At the CCSD(T)//ωB97X-D3(BJ) level, the gas-phase dissociative ionization e⁻ + MgEt(OH) → Mg(OH)⁺ + C2H5 + 2 e⁻ (remark: not checked against measurements) shows a thermochemical threshold energy at 0 K of 9.83 eV.
According to ωB97M-V//ωB97X-D3(BJ), the gas-phase electron-impact dissociative ionization e + NH2Br → NH2⁺ + Br + 2e (remark: not checked against measurements) has a thermochemical threshold energy at 0 K of 13.21 eV.
According to r2SCAN-D4//ωB97X-D3(BJ), the gas-phase dissociative ionization e⁻ + GaH2(NMe2) → GaH2⁺ + NMe2 + 2 e⁻ (remark: not checked against measurements) has a thermochemical threshold energy at 0 K of 10.38 eV.
At the PBE0-D3(BJ)//ωB97X-D3(BJ) level, the NH2⁺ + Zr(NH2)2 + 2e⁻ fragmentation channel of gas-phase Zr(NH2)3 under electron impact (remark: not checked against measurements; a ground state's spin is unsure) shows a thermochemical threshold energy at 0 K of 15.54 eV.
At the B2GP-PLYP-D3(BJ)//ωB97X-D3(BJ) level, the gas-phase dissociative ionization e⁻ + HfF(NMe2)2 → HfF(NMe2) + NMe2⁺ + 2 e⁻ (remark: not checked against measurements; a ground state's spin is unsure; the ion is taken intact, though it has a lower isomer) shows a thermochemical threshold energy at 0 K of 12.68 eV.
According to PBE0-D3(BJ)//ωB97X-D3(BJ), the gas-phase dissociative ionization e⁻ + RhCp(CNMe) → RhCp + CNMe⁺ + 2 e⁻ (CNMe: methyl isocyanide) (remark: not checked against measurements; a ground state's spin is unsure) has a thermochemical threshold energy at 0 K of 13.18 eV.
At the r2SCAN-D4//ωB97X-D3(BJ) level, the gas-phase dissociative electron attachment e⁻ + GeEt2 → GeEt⁻ + C2H5 (remark: not checked against measurements) shows a thermochemical threshold energy at 0 K of 1.30 eV.
At the r2SCAN-D4//ωB97X-D3(BJ) level, the gas-phase dissociative ionization e⁻ + RuCpH → RuCp⁺ + H + 2 e⁻ (remark: not checked against measurements) shows a thermochemical threshold energy at 0 K of 8.98 eV.
According to r2SCAN-D4//ωB97X-D3(BJ), the gas-phase ion-pair formation e⁻ + HfBr(NMe2)3 → HfBr(NMe2)2⁺ + NMe2⁻ + e⁻ (remark: not checked against measurements) has a thermochemical threshold energy at 0 K of 9.56 eV.
At the B2GP-PLYP-D3(BJ)//ωB97X-D3(BJ) level, the gas-phase dissociative electron attachment e⁻ + Ir(EtCp)(C2H4)2 → Ir(C2H4)2 + EtCp⁻ (remark: not checked against measurements) shows a thermochemical threshold energy at 0 K of 2.38 eV.
At the CCSD(T)//ωB97X-D3(BJ) level, the OH⁺ + CuF + 2e⁻ fragmentation channel of gas-phase CuF(OH) under electron impact (remark: not checked against measurements) shows a thermochemical threshold energy at 0 K of 15.72 eV.
At the CCSD(T)//ωB97X-D3(BJ) level, the gas-phase ion-pair formation e⁻ + BuPO3H2 → nBu⁺ (rearranged) + PO(OH)2⁻ + e⁻ (parent molecule: butylphosphonic acid) (remark: not checked against measurements) shows a thermochemical threshold energy at 0 K of 8.67 eV.
According to B2GP-PLYP-D3(BJ)//ωB97X-D3(BJ), the gas-phase dissociative electron attachment e⁻ + BEt2Cl → BEt2 + Cl⁻ (remark: not checked against measurements) has a thermochemical threshold energy at 0 K of 1.79 eV.
According to r2SCAN-D4//ωB97X-D3(BJ), the gas-phase dissociative electron attachment e⁻ + ZrCl3(NMe2) → ZrCl2(NMe2) + Cl⁻ (remark: not checked against measurements) has a thermochemical threshold energy at 0 K of 1.45 eV.
At the B2GP-PLYP-D3(BJ)//ωB97X-D3(BJ) level, the gas-phase dissociative ionization e⁻ + BCl2(OiPr) → BCl(OiPr)⁺ + Cl + 2 e⁻ (remark: not checked against measurements) shows a thermochemical threshold energy at 0 K of 11.27 eV.
At the B2GP-PLYP-D3(BJ)//ωB97X-D3(BJ) level, the H-loss channel forming AsH(NCO)⁻ in DEA to gaseous AsH2(NCO) (remark: not checked against measurements) shows a thermochemical threshold energy at 0 K of 1.23 eV.
According to CCSD(T)//ωB97X-D3(BJ), the gas-phase dissociative ionization e⁻ + Fe(CO)3 → Fe(CO)2⁺ + CO + 2 e⁻ (remark: not checked against measurements; a large triples correction; spin-contaminated) has a thermochemical threshold energy at 0 K of 8.01 eV.
According to CCSD(T)//ωB97X-D3(BJ), the gas-phase dissociative ionization e⁻ + ZnF2 → ZnF⁺ + F + 2 e⁻ (remark: not checked against measurements) has a thermochemical threshold energy at 0 K of 14.59 eV.
According to B2GP-PLYP-D3(BJ)//ωB97X-D3(BJ), the gas-phase ion-pair formation e⁻ + SnHMe → SnMe⁺ + H⁻ + e⁻ (remark: not checked against measurements) has a thermochemical threshold energy at 0 K of 8.72 eV.
According to CCSD(T)//ωB97X-D3(BJ), the gas-phase dissociative electron attachment e⁻ + BH2(OH) → BH2⁻ + OH (remark: not checked against measurements; a ground state's spin is unsure) has a thermochemical threshold energy at 0 K of 6.21 eV.
At the r2SCAN-D4//ωB97X-D3(BJ) level, the I⁻ + NiO⁺ ion-pair channel of gas-phase NiOI under electron impact (remark: not checked against measurements) shows a thermochemical threshold energy at 0 K of 8.84 eV.
At the B2GP-PLYP-D3(BJ)//ωB97X-D3(BJ) level, the F-loss channel forming Si(NH2)⁻ in DEA to gaseous SiF(NH2) (remark: not checked against measurements; a ground state's spin is unsure) shows a thermochemical threshold energy at 0 K of 6.32 eV.
According to ωB97M-V//ωB97X-D3(BJ), e + GeCl2(THF) → GeCl(THF)⁻ + Cl (gas-phase dissociative attachment, anion as a weakly bound complex of fragments) (thf: tetrahydrofuran) (remark: not checked against measurements) has a thermochemical threshold energy at 0 K of 3.33 eV.
According to B2GP-PLYP-D3(BJ)//ωB97X-D3(BJ), the gas-phase dissociative electron attachment e⁻ + HfCp2F → HfCpF + Cp⁻ (remark: not checked against measurements) has a thermochemical threshold energy at 0 K of 2.83 eV.
At the r2SCAN-D4//ωB97X-D3(BJ) level, the gas-phase dissociative ionization e⁻ + GeCl3(NSi2H6) → GeCl2(NSi2H6) + Cl⁺ + 2 e⁻ (remark: not checked against measurements) shows a thermochemical threshold energy at 0 K of 16.81 eV.
At the ωB97M-V//ωB97X-D3(BJ) level, the gas-phase EI fragmentation pathway HfFCl + e⁻ → HfCl + F⁺ + 2e⁻ (remark: not checked against measurements) shows a thermochemical threshold energy at 0 K of 24.24 eV.
According to CCSD(T)//ωB97X-D3(BJ), the gas-phase dissociative ionization e⁻ + Ga(vinyl) → Ga + C2H3⁺ + 2 e⁻ (remark: not checked against measurements) has a thermochemical threshold energy at 0 K of 11.67 eV.
According to ωB97M-V//ωB97X-D3(BJ), the H-loss channel forming GeH(SiH3)⁻ in DEA to gaseous GeH2(SiH3) (remark: not checked against measurements) has a thermochemical threshold energy at 0 K of 0.96 eV.
At the ωB97M-V//ωB97X-D3(BJ) level, the gas-phase dissociative ionization e⁻ + HfCp(OH)2 → Hf(OH)2 + Cp⁺ + 2 e⁻ (remark: not checked against measurements) shows a thermochemical threshold energy at 0 K of 12.46 eV.
According to r2SCAN-D4//ωB97X-D3(BJ), the gas-phase dissociative electron attachment e⁻ + PhOMe → OPh + CH3⁻ (parent molecule: anisole) (remark: not checked against measurements) has a thermochemical threshold energy at 0 K of 2.54 eV.
According to CCSD(T)//ωB97X-D3(BJ), the gas-phase ion-pair formation e⁻ + SiHMe(OEt)2 → SiHMe(OEt)⁺ + OEt⁻ + e⁻ (remark: not checked against measurements) has a thermochemical threshold energy at 0 K of 9.88 eV.
At the ωB97M-V//ωB97X-D3(BJ) level, the gas-phase dissociative electron attachment e⁻ + FeCpH(CO) → FeCp(CO)⁻ + H (remark: not checked against measurements; spin-contaminated) shows a thermochemical threshold energy at 0 K of 1.74 eV.